DFT results

With RPBE//r²SCAN+rVV10, we obtain for a neutral Ge atom on Ga's site in H-passivated GaN(0001) (2×2) surface with N adatoms (cell cross-section 1.05 nm² parallel to the surface) (remark: r2SCAN+rVV10 missed its lab check; the polar slab has an unscreened field) a segregation energy from the fifth atomic layer to the top atomic layer (a covered site) (negative if favourable) of -0.43 eV, a segregation energy from the fifth atomic layer to the top atomic layer (a site that bears an adatom) (negative if favourable) of -0.22 eV and a third-atomic-layer segregation energy referenced to the fifth atomic layer (negative if exothermic) of -0.20 eV. Calculations on the gas-phase dissociative ionization e⁻ + AlH2(AsH3) → AlH2 + AsH3⁺ + 2 e⁻ with CCSD(T)//ωB97X-D3(BJ) (remark: not checked against measurements) yield a thermochemical reaction threshold ΔE(0 K) of 10.12 eV. With harmonic transition-state theory on rev-vdW-DF2, we obtain for the elementary step Ta(NH2)Cl4* → Ta(NH2)Cl3* + Cl* on the N-terminated (10-11) surface of ε-phase TaN (remark: this method missed its lab check on barriers; a bond is so stretched that an adsorbate may be little more than its pieces) a 200 °C forward rate constant, log10(k/s⁻¹) of 11.8, a 300 °C forward rate constant, log10(k/s⁻¹) of 11.9 and a 400 °C forward rate constant, log10(k/s⁻¹) of 12.0. With r²SCAN+rVV10//rev-vdW-DF2, we obtain for CH3CH2CH2C/W(110) (remark: the same calculation in rev-vdW-DF2 missed its lab check) an E_f (vs. CH4(g), H2(g)) of 1.59 eV. With ωB97M-V/SMD//B3LYP-D4, we obtain for the second transition state in the aqueous cleavage of the Si-O bond of Si(OH)3-OCH3 (a cluster model of deposited SiO2) by OH⁻ (3 further explicit waters, etchant at 1 mol/L, associative path; at this point: Si-O breaks) a Wiberg bond index of the Si–O bond to the leaving group of 0.19, a central Si atomic charge (IAO) of 1.89 e and an IAO charge q(O) of the leaving atom of -0.73 e. Calculations on a Sb dopant on an In site (SbIn) in zincblende InP (defect charge +1, spin moment 1 μB, 1×10²⁰ defects per cm³, 300 K, BTE-RTA, phonon-electron scattering not included) with PBEsol (partly with r²SCAN force constants) + T-matrix and Boltzmann transport (remark: the same calculation in r2SCAN missed its lab check on dopants that give free carriers; the defect's scattering is probably a little low; leaves out scattering by the defect's spin or reorientation; from a small supercell, whose images affect the defect strongly) yield a phonon frequency at 50% thermal conductivity accumulation of 1.2 THz and a mean free path below which phonons carry 50% of the heat of 200 nm. Calculations on an In atom (bonded to 6 O at 2.06 to 2.40 Å) in low-density amorphous InGaZnO4 (5.53 g/cm³) (undefected host, quenched structure no. 6) with r²SCAN (remark: such values missed their lab check, which had only other elements; a learned potential made the glass) yield a C_Q (e²qQ/h) of ¹¹⁵In of 206 MHz and an EFG asymmetry parameter η of 0.82. Calculations on one additional H atom incorporated in an amorphous Ti37Al27C36 matrix (in one cell, at the highest saddle of the easiest endless path, with nearby atoms Al 1.78, Ti 1.89, Ti 2.19 Å away, without zero-point energy) with PBEsol on rescaled r²SCAN geometries (remark: not checked against measurements; for H in metallic glasses such barriers are mostly above the measured ones; a learned potential made the glass) yield a permeability activation energy EΦ per atom referenced to H2(g) of 0.43 eV and an energy barrier to diffusion E_diff of 0.79 eV. Calculations on MoCl5 adsorbed on a full inhibitor layer of pivalic acid (bound by tBuCOOH → C5H9O2* + ½ H2; 3.9 per nm²), less one molecule per cell, on clean TiN(100) surface (1.78 nm² surface unit cell, gas-phase pressure of 10 Pa) with transition-state theory on rev-vdW-DF2//r²SCAN+rVV10 (remark: not checked against measurements; each molecule is taken to wait as the bound ion; the adsorbed precursor is ionized, so this holds only at about one per cell; with estimated vibrations) yield a log10 of the equilibrium site occupancy (fraction of sites) by the intact molecule at 400 °C, neglecting reactions of -4.1. With r²SCAN-D4//ωB97X-D3(BJ), we obtain for the reactant complex of the gas-phase ligand exchange Co(tmeda)Cl2 + AlH3 → CoH(tmeda)Cl + AlH2Cl (quartet; tmeda: tetramethylethylenediamine) (remark: not checked against measurements) a relative enthalpy ΔH at 298 K (isolated reactants taken as zero) of -101.8 kJ mol⁻¹. With r²SCAN+rVV10, we obtain for w-Al0.500Mg0.250Zr0.250N with a 180° domain wall on (10-10) (inversion boundary IDB* with zigzag structure, one sample of random alloy disorder on 216 sites) an average bond length of Al in the domain interior of 1.918 Å, an average bond length of Mg in the domain interior of 2.086 Å, an average bond length of Zr in the domain interior of 2.093 Å, a mean bond distance around Al atoms at the domain wall of 1.917 Å, a mean bond distance around Mg atoms at the domain wall of 2.091 Å and a mean bond distance around Zr atoms at the domain wall of 2.102 Å. With r²SCAN+rVV10, we obtain for the reaction Cl* + H* → HCl(g) (recombinative desorption; both atoms leave one Ge atom) with both atoms from the first of two neighbouring top atoms that aren't dimerised (GeH-Cl and GeH-H) on otherwise H-passivated Si(001)-2×1 surface (cell cross-section 2.36 nm² parallel to the surface) a d(H–Cl) at the TS (bond formed) of 1.56 Å, a transition-state interatomic distance of the Ge–H bond broken in the reaction of 1.71 Å, a transition-state interatomic distance of the Ge–Cl bond broken in the reaction of 2.70 Å and a minimum possible magnitude of the imaginary frequency at the saddle point of 630 cm^-1. Calculations on an O vacancy decorated with NH near the interface of amorphous SiO2 on amorphous InGaZnO4 (z = 0.8 Å into amorphous InGaZnO4, with z = 0 at interface 1) with HSE06 (remark: one site in one model; a lower structure may be missing; includes a wider rearrangement of the stack; not checked against measurements) yield a passivation reaction energy (negative if exothermic) exchanging atoms with N2 molecules and H2 molecules, Fermi level at mid-gap of amorphous InGaZnO4 of 1.01 eV and a NH3 passivation energy with H2 as by-product, negative when exothermic, Fermi level mid-gap in amorphous InGaZnO4 of 2.12 eV. With LC-ωPBE-D3(BJ)/SMD//B3LYP-D4, we obtain for the aqueous cleavage of the Si-Cl bond of SiH3-Cl by OH⁻ (3 further explicit waters, etchant at 1 mol/L, direct path with no adduct) (remark: this method missed its lab check) a ΔG of the reactant complex vs. separated reactants (25 °C) of 33.5 kJ mol⁻¹ and a ΔGPC relative to isolated reactants (T = 25 °C) of -81.3 kJ mol⁻¹. Calculations on Al(N(CH3)2)2 adsorbed on Al/Ni-terminated NiAl(110) with rev-vdW-DF2 (remark: this method missed its lab check) yield a formation energy relative to Al(s), CH4(g), NH3(g) and H2(g) of 1.30 eV. With TASK, we obtain for an O vacancy with added 2 F near the interface of amorphous Al2O3 on amorphous InGaZn4O7 (0.2 Å into the amorphous Al2O3 from interface 1) (remark: one site in one model; shallow levels aren't counted) an equilibrium charge state for EF = E_VBM of a-InGaZn4O7 of 1 e and a q(EF = E_CBM), a-InGaZn4O7 of 0.00 e.